DFT results

compound & symmetry & system & method & average Ga 2p3/2 screening shift [eV] \\
\hline
GaSe & P-6m2 & element: Ga & r²SCAN & 0.89 \\